Calculated properties

As measured, CsPbBr3 (Pnma) has a Young's modulus of 15.8 GPa.
Q: What does PBEsol give for orthorhombic CsPbBr3?
A: The VRH shear modulus G is 7.28 GPa, the E_Hill is 18.84 GPa, the Poisson's ratio from the Hill-averaged bulk and shear moduli is 0.294, the speed of sound (longitudinal, polycrystalline) is 2.181 km s⁻¹ and the polycrystalline transverse sound velocity is 1.178 km s⁻¹.

Task: estimate the r2SCAN+rVV10 result for CoCl3 (C2/m, no. 12).
Answer: VRH shear modulus G 18.55 GPa, E_Hill 46.44 GPa and Poisson's ratio from the Hill-averaged bulk and shear moduli 0.252

Q: What does MACE-MPA-0 (machine-learned potential) give for Zn6SSe4Te (P3m1)?
A: The VRH shear modulus G is 24.02 GPa, the E_Hill is 62.96 GPa, the elastic stiffness coefficient c11 is 88.07 GPa, the elastic stiffness coefficient c12 is 42.29 GPa, the elastic stiffness coefficient c13 is 32.37 GPa and the elastic stiffness coefficient c33 is 108.9 GPa.

Q: What does PET-MAD-S 1.6+D3(BJ) (machine-learned potential) give for Cs2Na3Br5 (C2/m)?
A: The VRH shear modulus G is 8.50 GPa, the E_Hill is 21.99 GPa, the Poisson's ratio from the Hill-averaged bulk and shear moduli is 0.293, the speed of sound (longitudinal, polycrystalline) is 2.845 km s⁻¹, the polycrystalline transverse sound velocity is 1.540 km s⁻¹ and the Debye temperature from elastic constants is 157.9 K.

Task: estimate the MACE-MPA-0 (machine-learned potential) result for BaBiCuSe3 (Cmcm, no. 63).
Answer: VRH shear modulus G 13.49 GPa, E_Hill 36.23 GPa, Poisson's ratio from the Hill-averaged bulk and shear moduli 0.343, speed of sound (longitudinal, polycrystalline) 2.952 km s⁻¹, polycrystalline transverse sound velocity 1.442 km s⁻¹ and Debye temperature from elastic constants 159.6 K

Task: estimate the MACE-MPA-0 (machine-learned potential) result for Cu2HgGa2S5 (Cm, no. 8).
Answer: VRH shear modulus G 24.97 GPa, E_Hill 66.20 GPa, Poisson's ratio from the Hill-averaged bulk and shear moduli 0.325, speed of sound (longitudinal, polycrystalline) 4.377 km s⁻¹, polycrystalline transverse sound velocity 2.227 km s⁻¹ and Debye temperature from elastic constants 270.6 K

Q: What does PET-MAD-S 1.6 (machine-learned potential) give for Zn2SnGeN4 (Pmn21, no. 31)?
A: The VRH shear modulus G is 84.24 GPa, the E_Hill is 215.6 GPa, the Poisson's ratio from the Hill-averaged bulk and shear moduli is 0.280, the speed of sound (longitudinal, polycrystalline) is 6.582 km s⁻¹, the polycrystalline transverse sound velocity is 3.639 km s⁻¹ and the Debye temperature from elastic constants is 522.4 K.

Q: What does PET-OMat-S (machine-learned potential) give for GdCoPb5 (P4/mmm)?
A: The VRH shear modulus G is 7.31 GPa, the E_Hill is 20.87 GPa, the elastic stiffness coefficient c11 is 55.64 GPa, the elastic stiffness coefficient c12 is 49.60 GPa, the elastic stiffness coefficient c13 is 38.92 GPa and the elastic stiffness coefficient c33 is 68.42 GPa.

Task: estimate the PET-OMat-S (machine-learned potential) result for EuAg4Sn (F-43m, no. 216).
Answer: VRH shear modulus G 22.68 GPa, E_Hill 60.68 GPa, elastic stiffness coefficient c11 85.24 GPa, elastic stiffness coefficient c12 50.83 GPa, elastic stiffness coefficient c44 27.30 GPa and Poisson's ratio from the Hill-averaged bulk and shear moduli 0.338

Task: estimate the PET-OMat-S (machine-learned potential) result for Ga2TaSbO8 (Cmmm, no. 65) (at 6 gigapascals).
Answer: VRH shear modulus G 88.76 GPa, E_Hill 233.8 GPa, Poisson's ratio from the Hill-averaged bulk and shear moduli 0.317, speed of sound (longitudinal, polycrystalline) 6.777 km s⁻¹, polycrystalline transverse sound velocity 3.506 km s⁻¹ and Debye temperature from elastic constants 526.6 K

In experiments on Cs (Im-3m), the shear modulus is 0.64 GPa, the Young's modulus is 1.75 GPa (298 K), the C11 is 2.47 GPa (bcc), the C12 is 2.06 GPa (cubic, single crystal, 78 K), the C44 is 1.48 GPa (bcc, single crystal, 78 K) and the Poisson's ratio is 0.295 (bcc, 298 K).
Q: What does MACE-MPA-0 (machine-learned potential) give for Cs (Im-3m, no. 229)?
A: The VRH shear modulus G is 1.52 GPa, the E_Hill is 4.49 GPa, the elastic stiffness coefficient c11 is 31.29 GPa, the elastic stiffness coefficient c12 is 30.53 GPa, the elastic stiffness coefficient c44 is 3.45 GPa and the Poisson's ratio from the Hill-averaged bulk and shear moduli is 0.476.

Q: What does PET-OMat-S (machine-learned potential) give for MgNiO2 (Pmmm, no. 47)?
A: The VRH shear modulus G is 94.16 GPa, the E_Hill is 236.2 GPa, the Poisson's ratio from the Hill-averaged bulk and shear moduli is 0.254, the speed of sound (longitudinal, polycrystalline) is 7.550 km s⁻¹, the polycrystalline transverse sound velocity is 4.335 km s⁻¹ and the Debye temperature from elastic constants is 676.2 K.

Q: What does SevenNet-l3i5 (machine-learned potential) give for Zn2Al2N2SO (Pm)?
A: The VRH shear modulus G is 43.58 GPa, the E_Hill is 115.8 GPa, the Poisson's ratio from the Hill-averaged bulk and shear moduli is 0.329, the speed of sound (longitudinal, polycrystalline) is 6.471 km s⁻¹, the polycrystalline transverse sound velocity is 3.269 km s⁻¹ and the Debye temperature from elastic constants is 460.8 K.

Task: estimate the MACE-MPA-0 (machine-learned potential) result for Lu2TiNbO7 (Cm, no. 8).
Answer: VRH shear modulus G 34.37 GPa, E_Hill 92.31 GPa, Poisson's ratio from the Hill-averaged bulk and shear moduli 0.343, speed of sound (longitudinal, polycrystalline) 4.879 km s⁻¹, polycrystalline transverse sound velocity 2.385 km s⁻¹ and Debye temperature from elastic constants 323.0 K

Task: estimate the MACE-MPA-0 (machine-learned potential) result for Fe2CdSi (P4/mmm, no. 123).
Answer: VRH shear modulus G 48.70 GPa, E_Hill 121.7 GPa, elastic stiffness coefficient c11 113.5 GPa, elastic stiffness coefficient c12 47.04 GPa, elastic stiffness coefficient c13 71.29 GPa and elastic stiffness coefficient c33 138.2 GPa

Q: What does r2SCAN give for Y6Co4AgAu (I4/mmm) (remark: doubtful)?
A: The VRH shear modulus G is 38.65 GPa, the E_Hill is 99.33 GPa, the elastic stiffness coefficient c11 is 127.4 GPa, the elastic stiffness coefficient c12 is 42.06 GPa, the elastic stiffness coefficient c13 is 57.33 GPa and the elastic stiffness coefficient c33 is 125.4 GPa.

Q: What does PBEsol give for LaAsO4 (I41/amd, no. 141)?
A: The VRH shear modulus G is 36.40 GPa, the E_Hill is 98.94 GPa, the elastic stiffness coefficient c11 is 199.0 GPa, the elastic stiffness coefficient c12 is 38.86 GPa and the elastic stiffness coefficient c13 is 85.42 GPa.

Q: What does PET-OMat-S (machine-learned potential) give for FeNi7B4 (Cmm2, no. 35)?
A: The VRH shear modulus G is 95.21 GPa, the E_Hill is 253.3 GPa, the Poisson's ratio from the Hill-averaged bulk and shear moduli is 0.330, the speed of sound (longitudinal, polycrystalline) is 6.832 km s⁻¹, the polycrystalline transverse sound velocity is 3.439 km s⁻¹ and the Debye temperature from elastic constants is 556.8 K.

Q: What does r2SCAN give for Cs2KAsF6 (Fm-3m)?
A: The VRH shear modulus G is 17.84 GPa, the E_Hill is 46.30 GPa, the elastic stiffness coefficient c11 is 75.63 GPa, the elastic stiffness coefficient c12 is 19.31 GPa and the elastic stiffness coefficient c44 is 13.04 GPa.

Task: estimate the PBEsol result for Ba2HfOS3 (Immm, no. 71).
Answer: VRH shear modulus G 38.27 GPa, E_Hill 98.46 GPa, Poisson's ratio from the Hill-averaged bulk and shear moduli 0.286, speed of sound (longitudinal, polycrystalline) 4.723 km s⁻¹ and polycrystalline transverse sound velocity 2.584 km s⁻¹

Q: What does LDA give for RbInBiH (P3m1)?
A: The VRH shear modulus G is 14.48 GPa, the E_Hill is 36.27 GPa, the elastic stiffness coefficient c11 is 62.81 GPa, the elastic stiffness coefficient c12 is 21.37 GPa and the elastic stiffness coefficient c13 is 14.31 GPa.

Q: What does PET-OMAD-S (machine-learned potential) give for LiNbPt2 (P4/mmm)?
A: The VRH shear modulus G is 62.80 GPa, the E_Hill is 161.5 GPa, the elastic stiffness coefficient c11 is 217.2 GPa, the elastic stiffness coefficient c12 is 106.8 GPa, the elastic stiffness coefficient c13 is 102.3 GPa and the elastic stiffness coefficient c33 is 126.6 GPa.

Q: What does PET-OMat-S (machine-learned potential) give for Au2Ge (Fm-3m, no. 225) (lattice parameters set to Au2Si values)?
A: The VRH shear modulus G is 32.57 GPa, the E_Hill is 91.00 GPa, the elastic stiffness coefficient c11 is 195.0 GPa, the elastic stiffness coefficient c12 is 123.8 GPa, the elastic stiffness coefficient c44 is 30.68 GPa and the Poisson's ratio from the Hill-averaged bulk and shear moduli is 0.397.

Q: What does PET-OMat-S (machine-learned potential) give for Cu2HgGeS2Te2 (C2, no. 5)?
A: The VRH shear modulus G is 22.92 GPa, the E_Hill is 60.23 GPa, the Poisson's ratio from the Hill-averaged bulk and shear moduli is 0.314, the speed of sound (longitudinal, polycrystalline) is 3.733 km s⁻¹, the polycrystalline transverse sound velocity is 1.945 km s⁻¹ and the Debye temperature from elastic constants is 222.6 K.

Q: What does SevenNet-l3i5 (machine-learned potential) give for MnSnSb2O8 (Cmmm, no. 65) (remark: not the ground state)?
A: The VRH shear modulus G is 72.81 GPa, the E_Hill is 189.4 GPa, the Poisson's ratio from the Hill-averaged bulk and shear moduli is 0.301, the speed of sound (longitudinal, polycrystalline) is 6.488 km s⁻¹, the polycrystalline transverse sound velocity is 3.464 km s⁻¹ and the Debye temperature from elastic constants is 497.3 K.

Q: What does PET-OMat-S (machine-learned potential) give for Zr4RuCo (I422)?
A: The VRH shear modulus G is 18.10 GPa, the E_Hill is 51.65 GPa, the elastic stiffness coefficient c11 is 154.7 GPa, the elastic stiffness coefficient c12 is 133.9 GPa, the elastic stiffness coefficient c13 is 86.60 GPa and the elastic stiffness coefficient c33 is 150.7 GPa.

Task: estimate the MACE-MPA-0+D3(BJ) (machine-learned potential) result for GeBiTe3 (P-31m, no. 162).
Answer: VRH shear modulus G 15.28 GPa, E_Hill 39.64 GPa, elastic stiffness coefficient c11 60.79 GPa, elastic stiffness coefficient c12 18.99 GPa, elastic stiffness coefficient c13 22.82 GPa and elastic stiffness coefficient c33 43.93 GPa

Q: What does PET-OMat-S (machine-learned potential) give for WCu7 (Fm-3m, no. 225)?
A: The VRH shear modulus G is 40.89 GPa, the E_Hill is 112.8 GPa, the elastic stiffness coefficient c11 is 183.1 GPa, the elastic stiffness coefficient c12 is 141.5 GPa, the elastic stiffness coefficient c44 is 64.16 GPa and the Poisson's ratio from the Hill-averaged bulk and shear moduli is 0.379.

Task: estimate the PBEsol result for Tl3ErV2O8 (P-3m1, no. 164).
Answer: VRH shear modulus G 21.02 GPa, E_Hill 55.78 GPa, elastic stiffness coefficient c11 106.0 GPa, elastic stiffness coefficient c12 42.53 GPa, elastic stiffness coefficient c13 26.49 GPa and elastic stiffness coefficient c33 85.72 GPa

Task: estimate the MACE-MPA-0 (machine-learned potential) result for Ti9Cd3CN2 (P-3m1, no. 164).
Answer: VRH shear modulus G 68.83 GPa, E_Hill 175.8 GPa, elastic stiffness coefficient c11 226.5 GPa, elastic stiffness coefficient c12 86.25 GPa, elastic stiffness coefficient c13 80.98 GPa and elastic stiffness coefficient c33 234.2 GPa

Q: What does MACE-MPA-0 (machine-learned potential) give for NiAg2CuIn2 (P3m1, no. 156)?
A: The VRH shear modulus G is 16.27 GPa, the E_Hill is 46.19 GPa, the elastic stiffness coefficient c11 is 138.3 GPa, the elastic stiffness coefficient c12 is 86.13 GPa, the elastic stiffness coefficient c13 is 64.46 GPa and the elastic stiffness coefficient c33 is 152.8 GPa.

Q: What does PET-OMat-S (machine-learned potential) give for Rh7Si (Fm-3m, no. 225)?
A: The VRH shear modulus G is 125.4 GPa, the E_Hill is 321.2 GPa, the elastic stiffness coefficient c11 is 360.9 GPa, the elastic stiffness coefficient c12 is 185.6 GPa, the elastic stiffness coefficient c44 is 159.4 GPa and the Poisson's ratio from the Hill-averaged bulk and shear moduli is 0.281.